Q: What does r²SCAN+rVV10 give for ZrTa2Se6 (C2/m)?
A: The dip position in the reflection spectrum is 410 nm and the reflectivity at the dip wavelength is 20 %.